{"formula": "W4B3", "sg": "C2/m", "xc": "r2SCAN meta-GGA", "permittivity at 633 nm (ε1)": -9.7, "permittivity at 633 nm (ε2)": 17}
{"formula": "SrLaCu3", "sg": "Cmcm", "xc": "r2SCAN meta-GGA", "permittivity at 633 nm (ε1)": -9.3, "permittivity at 633 nm (ε2)": 8.7}
{"formula": "Sr2Pd4Sn3Ge", "sg": "P-4m2", "xc": "r2SCAN meta-GGA", "permittivity at 633 nm (ε1)": -11, "permittivity at 633 nm (ε2)": 8.5}
{"formula": "LuAgPb", "sg": "P-62m", "xc": "r2SCAN meta-GGA", "permittivity at 633 nm (ε1)": 11, "permittivity at 633 nm (ε2)": 22}
{"formula": "MnRh3Zn4", "sg": "P4/mmm", "xc": "r2SCAN meta-GGA", "permittivity at 633 nm (ε1)": -2.1, "permittivity at 633 nm (ε2)": 20}
{"formula": "Sr2NiPdP2", "sg": "P-6m2", "xc": "r2SCAN meta-GGA", "permittivity at 633 nm (ε1)": -1.5, "permittivity at 633 nm (ε2)": 6.2}
{"formula": "Ru6ZnP4", "sg": "P-6m2", "xc": "r2SCAN meta-GGA", "permittivity at 633 nm (ε1)": 5.9, "permittivity at 633 nm (ε2)": 26}
{"formula": "V5Mo4", "sg": "I4/mmm", "xc": "r2SCAN meta-GGA", "permittivity at 633 nm (ε1)": -0.55, "permittivity at 633 nm (ε2)": 29}